Calculated properties

Task: estimate the r2SCAN+rVV10 result for the reaction PH3(g) + Cl* → PH2* + HCl(g) (exchange with a surface group; the two bonds swap partners) at a surface Ge atom next to Si on Cl-covered Si(001)-2×1 (2.36 nm² cell).
Answer: length of the new P-Ge bond in the product 2.33 Å

Q: What does r2SCAN-D4/SMD//B3LYP-D4 give for the aqueous reaction H2SO4 + Si(OH)3(OSi(OH)3) → Si(OH)3(OS(O)2(OH)) + Si(OH)4 (undissociated molecules at 1 mol/L in pure water, no explicit solvent) (remark: checked against only a few measurements)?
A: The Gibbs energy of reaction at 25 °C is 14.3 kJ/mol.

Task: estimate the HSE06 result for Ru at the Si position in 4H-silicon carbide (Wyckoff 2b site, 4-fold coordinated by C, mean neighbour distance 1.89 Å).
Answer: zero phonon line (electron capture at charge +1) 2.43 eV, relaxation energy (electron capture at charge +1) 0.25 eV, mean phonon energy (electron capture at charge +1) 92 meV, lower bound on the Huang Rhys factor (electron capture at charge +1) 2.8, classical barrier to nonradiative capture (electron capture at charge +1) 4.66 eV and emission peak if radiative (electron capture at charge +1) 2.18 eV

Q: What does optB88-vdW//rev-vdW-DF2 give for the reaction OSiO* → SiO* + O* on Mo(321) (remark: the same calculation in rev-vdW-DF2 missed its lab check)?
A: The activation barrier from the adsorbed reactant is 0.32 eV.

Q: What does ωB97M-V//ωB97X-D3(BJ) give for the unimolecular decomposition of the free CH₂F₂ cation to F + CH₂F⁺ (remark: not checked against measurements)?
A: The dissociation energy at 0 K is 1.65 eV.

Task: estimate the r²SCAN result for Al at the C position in orthorhombic silicon carbodiimide nitride [Aea2].
Answer: distance from the Al atom to its nearest neighbour, N (charge +3) 1.93 Å, displacement of the Al atom from the lattice site (charge +3) 2.87 Å, distance from the Al atom to its nearest neighbour, N (charge +1) 1.74 Å, displacement of the Al atom from the lattice site (charge +1) 0.99 Å, distance from the Al atom to its nearest neighbour, N (charge 0) 1.72 Å and displacement of the Al atom from the lattice site (charge 0) 0.97 Å

Task: estimate the r2SCAN+rVV10 result for the etch step (*NH)(*O)2SiF + HF(g) + HF(g) → (*O)2SiF2···*NH2 + HF(g) (HF adding across the Si-N back bond, with a second HF as the proton's relay; NH in place of one of the site's O neighbours) on α-cristobalite SiO2(101) with 4.9 single silanols per nm² (1.63 nm² cell).
Answer: length of the new Si-F bond in the product 1.61 Å and length of the new N-H bond in the product 1.02 Å

Task: estimate the scalar-relativistic Hartree-Fock result for an isolated pair of neutral F and Ru atoms (lowest electronic state found, relative to the separate atoms) (remark: not checked against measurements).
Answer: interaction energy (0.5 Å apart) 793.3 eV, interaction energy (0.6 Å apart) 427.2 eV, interaction energy (0.7 Å apart) 234.7 eV, interaction energy (0.8 Å apart) 134.9 eV, interaction energy (0.9 Å apart) 81.30 eV and interaction energy (1 Å apart) 50.39 eV

Q: What does ωB97X-D3(BJ) give for the gas-phase oxidative addition Ir(C2H4)Cp + HCl → IrH(C2H4)CpCl?
A: The Hirshfeld charge on the Ir in the product is 0.20 e.

Q: What does PBEsol on rescaled r2SCAN geometries (VASP) give for Al_Si at the ESF on the (111) plane in cubic silicon [Fd-3m] (q = 0, impurity together with the carrier it contributes, as at high dopant concentration) (remark: not checked against measurements)?
A: The segregation energy (on the site nearest the fault plane, negative if bound) is -0.081 eV and the segregation energy (on the lowest site near the fault, negative if bound) is -0.080 eV.

Task: estimate the harmonic transition-state theory on optB88-vdW//rev-vdW-DF2 result for the reaction Ir(MeCp)(chd)* + O* → Ir(MeCp)* + cyclo[CH(O)CHCH2CH2CHCH]* on Ir(111) (chd: 1,3-cyclohexadiene) (remark: the same calculation in rev-vdW-DF2 missed its lab check on barriers; the path may rise further; only an estimate, as no saddle converged).
Answer: log10 of the forward rate constant in s⁻¹ (200 °C, per site at unit coverages) 2.6, log10 of the forward rate constant in s⁻¹ (300 °C, per site at unit coverages) 4.5, log10 of the forward rate constant in s⁻¹ (400 °C, per site at unit coverages) 5.9 and log10 of the backward rate constant in s⁻¹ (300 °C, per site at unit coverages) -16.6

Task: estimate the vdW-DF2 result for the H₂Se adsorption complex on clean W(110) (molecular adsorption, coverage 0.88 nm⁻²) (remark: the same calculation in r2SCAN+rVV10 missed its lab check; at best metastable, as a reacted form is lower in r2SCAN+rVV10).
Answer: adsorption energy (negative if bound) -0.59 eV